Computed values

According to DFT (r2SCAN), orthorhombic Cr$_{5}$Rh$_{6}$Si [Immm] has a plasma frequency of 2.67 eV, a rms Fermi velocity of 2.33 ×10⁵ m/s, a resistivity times mean free path of 17.4 ×10⁻¹⁶ Ω m², a lowest plasma frequency of 1.84 eV, a highest plasma frequency of 3.12 eV and a resistivity times mean free path along best axis of 13.2 ×10⁻¹⁶ Ω m². At the DFT (r2SCAN) level, orthorhombic YMgPd$_{2}$In$_{4}$ [Amm2] shows a plasma frequency of 4.42 eV, a rms Fermi velocity of 6.74 ×10⁵ m/s, a resistivity times mean free path of 18.1 ×10⁻¹⁶ Ω m², a lowest plasma frequency of 3.70 eV, a highest plasma frequency of 4.97 eV and a resistivity times mean free path along best axis of 15.0 ×10⁻¹⁶ Ω m². At the DFT (r2SCAN) level, orthorhombic WCoSi [Pnma] shows a plasma frequency of 2.10 eV, a rms Fermi velocity of 2.14 ×10⁵ m/s, a resistivity times mean free path of 25.5 ×10⁻¹⁶ Ω m², a lowest plasma frequency of 1.97 eV, a highest plasma frequency of 2.20 eV and a resistivity times mean free path along best axis of 23.8 ×10⁻¹⁶ Ω m². According to DFT (r2SCAN), cubic V$_{3}$Ga$_{2}$N [P4$_{1}$32] has a plasma frequency of 1.35 eV, a rms Fermi velocity of 1.45 ×10⁵ m/s and a resistivity times mean free path of 43.0 ×10⁻¹⁶ Ω m². At the r²SCAN+rVV10 level, monoclinic Tl$_{3}$MnSn$_{2}$Te$_{6}$ [C2/m] shows a plasma frequency of 2.79 eV, a rms Fermi velocity of 4.29 ×10⁵ m/s, a resistivity times mean free path of 29.9 ×10⁻¹⁶ Ω m², a lowest plasma frequency of 2.60 eV, a highest plasma frequency of 3.03 eV and a resistivity times mean free path along best axis of 25.4 ×10⁻¹⁶ Ω m². According to DFT (r2SCAN), orthorhombic Cs$_{4}$AgAu$_{3}$ [Pmm2] has a plasma frequency of 0.45 eV, a rms Fermi velocity of 2.90 ×10⁵ m/s, a resistivity times mean free path of 740 ×10⁻¹⁶ Ω m², a lowest plasma frequency of 0.37 eV, a highest plasma frequency of 0.53 eV and a resistivity times mean free path along best axis of 637 ×10⁻¹⁶ Ω m². At the DFT (r2SCAN) level, YPd2Zn9 [I41/amd] shows a plasma frequency of 3.55 eV, a rms Fermi velocity of 4.14 ×10⁵ m/s, a resistivity times mean free path of 17.8 ×10⁻¹⁶ Ω m², a lowest plasma frequency of 3.31 eV, a highest plasma frequency of 3.67 eV and a resistivity times mean free path along best axis of 17.2 ×10⁻¹⁶ Ω m². According to DFT (r2SCAN), tetragonal BaScPd$_{2}$ [P4/mmm] has a plasma frequency of 4.29 eV, a rms Fermi velocity of 5.89 ×10⁵ m/s, a resistivity times mean free path of 16.9 ×10⁻¹⁶ Ω m², a lowest plasma frequency of 3.45 eV, a highest plasma frequency of 4.66 eV and a resistivity times mean free path along best axis of 14.5 ×10⁻¹⁶ Ω m².